Calculated properties

DFT-r2SCAN gives the (110) surface of LaNiSi (space group I41md) (7.3 Å film) a density of states within about 0.2 eV of the Fermi level of 0.636 states/eV per atom.

optB86b-vdW gives monoclinic CoPtGeSi(100) surface (space group P21) (4.8 Å slab) a density of states within about 0.2 eV of the Fermi level of 0.871 states/eV per atom.

DFT-PBEsol predicts that a (111) film of Co (about 8 Å thick, with Pt for the outermost Co) has a density of states within about 0.2 eV of the Fermi level of 0.928 states/eV per atom, a spin polarisation near the Fermi level of -52.51 % and a largest spin moment on one atom of 1.742 μB.

DFT-r2SCAN predicts that rhombohedral PtAu (space group R-3m) has a density of states within about 0.2 eV of the Fermi level of 0.513 states/eV per atom and a mean Fermi velocity of 7.266 10⁵ m/s.

RPBE gives a film, in (0001) orientation, of Ir2Ni (approximately 13 Å thick, {111} in cubic notation, with palladium replacing the outermost iridium) a density of states within about 0.2 eV of the Fermi level of 1.450 states/eV per atom, a spin polarisation near the Fermi level of -30.15 % and a largest spin moment on one atom of 0.506 μB.

WC gives the (010) surface of ZrTaMo (space group Cmmm) (13.9 Å film) a density of states within about 0.2 eV of the Fermi level of 1.292 states/eV per atom.

DFT-PBE gives rock-salt yttrium bismuthide(001) surface (space group Fm-3m) (12.5 Å slab) a density of states within about 0.2 eV of the Fermi level of 0.138 states/eV per atom.

DFT (LDA) predicts that the (110) surface of RhCuAl2 (space group P4/mmm) (4.2 Å film) has a density of states within about 0.2 eV of the Fermi level of 0.556 states/eV per atom.